monoclinic hafnium dioxide in P2_1/c, monoclinic, La–F defect pair (La_Hf–F_O), charge +1, spin 1/2, on the O site with 3 Hf at a mean 2.08 Å, about C1 symmetry, nucleus: Hf with 7 O at 2.03 to 2.23 Å, 3.11 Å from the atom with the most spin by r2SCAN on HSE06 geometries (remark: the isotropic part lacks core polarization) => isotropic hyperfine coupling constant of ¹⁷⁷Hf -7.75 MHz, ¹⁷⁷Hf anisotropic hyperfine parameter b (A∥ = a + 2b) -0.36 MHz